Computed values

| Crystal | Symmetry | Functional | Result |
|---|---|---|---|
| Sr2Ti2SbAsOF2 | I4mm | r²SCAN | pressure coefficient of the band gap dE_g/dP 7.8 meV/GPa; computed V(dE_g/dV) -0.56 eV; computed direct band gap deformation potential ∂Eg,dir/∂ln V -0.53 eV; d ln M/d ln V 1.16; inverse volume compressibility 71.5 GPa |
| Mg2AuInS4 | I-42m | r²SCAN | pressure coefficient of the band gap dE_g/dP 48.8 meV/GPa; computed V(dE_g/dV) -3.09 eV; computed direct band gap deformation potential ∂Eg,dir/∂ln V -3.09 eV; inverse volume compressibility 63.3 GPa |